With ωB97X-D3(BJ), we obtain for gaseous MnI(CO)4 (name: tetracarbonyliodomanganese) a zero-point vibrational energy (ZPVE) of 0.960 eV. Calculations on gaseous Si(CF3)2 (name: bis(trifluoromethyl)silicon) with ωB97X-D3(BJ) yield a zero-point vibrational energy (ZPVE) of 0.759 eV. Calculations on gaseous SiHFBrI⁺ (doublet, cation of: bromofluoroiodosilane) with ωB97X-D3(BJ) yield a zero-point vibrational energy (ZPVE) of 0.378 eV, a smallest harmonic wavenumber of 99 cm⁻¹ and a maximum harmonic vibrational wavenumber of 2381 cm⁻¹. Calculations on gaseous HfF2(OH)⁺ (singlet, cation of: difluoro(hydroxo)hafnium) with ωB97X-D3(BJ) yield a zero-point vibrational energy (ZPVE) of 0.467 eV, a smallest harmonic wavenumber of 119 cm⁻¹ and a maximum harmonic vibrational wavenumber of 3889 cm⁻¹. Calculations on gaseous AlEt2⁺ (singlet, cation of: diethylaluminium) with ωB97X-D3(BJ) yield a zero-point vibrational energy (ZPVE) of 3.548 eV. With ωB97X-D3(BJ), we obtain for gaseous Sn(OH)(acac)⁻ (doublet, anion of: (acetylacetonato)(hydroxo)tin) a zero-point vibrational energy (ZPVE) of 3.356 eV. Calculations on gaseous RhCp(C2Me2)(CO)⁺ (doublet, cation of: (2-butyne)(carbonyl)(cyclopentadienyl)rhodium) with ωB97X-D3(BJ) yield a zero-point vibrational energy (ZPVE) of 4.914 eV. Calculations on gaseous CuHCl⁻ (singlet, anion of: chlorohydridocopper) with ωB97X-D3(BJ) yield a zero-point vibrational energy (ZPVE) of 0.182 eV. Calculations on gaseous GaMe(NHtBu)⁺ (singlet, cation of: (tert-butylamido)(methyl)gallium) with ωB97X-D3(BJ) yield a zero-point vibrational energy (ZPVE) of 4.764 eV. With ωB97X-D3(BJ), we obtain for gaseous SbEt3 (name: triethylantimony) a zero-point vibrational energy (ZPVE) of 5.367 eV. Calculations on gaseous SiH3(CF3)⁻ (doublet, anion of: (trifluoromethyl)silane) with ωB97X-D3(BJ) (remark: the ion is at best metastable) yield a zero-point vibrational energy (ZPVE) of 0.955 eV, a smallest harmonic wavenumber of 141 cm⁻¹ and a maximum harmonic vibrational wavenumber of 2091 cm⁻¹. With ωB97X-D3(BJ), we obtain for gaseous InBr3(NHMe2)⁻ (doublet, anion of: tribromo(dimethylamine)indium) a zero-point vibrational energy (ZPVE) of 2.661 eV. Calculations on gaseous SiH2F(NsBu2)⁺ (doublet, cation of: (di-sec-butylamino)fluorosilane) with ωB97X-D3(BJ) yield a zero-point vibrational energy (ZPVE) of 7.479 eV. With ωB97X-D3(BJ), we obtain for gaseous Pb(OH)2 (name: dihydroxolead) a zero-point vibrational energy (ZPVE) of 0.701 eV, a smallest harmonic wavenumber of 169 cm⁻¹ and a maximum harmonic vibrational wavenumber of 3892 cm⁻¹. With ωB97X-D3(BJ), we obtain for gaseous RhCp(CO)(PMe3)⁺ (doublet, cation of: carbonyl(cyclopentadienyl)(trimethylphosphine)rhodium) a zero-point vibrational energy (ZPVE) of 5.716 eV. With ωB97X-D3(BJ), we obtain for gaseous GaMe(NH2)⁺ (singlet, cation of: amido(methyl)gallium) a zero-point vibrational energy (ZPVE) of 1.669 eV, a smallest harmonic wavenumber of 54 cm⁻¹ and a maximum harmonic vibrational wavenumber of 3685 cm⁻¹.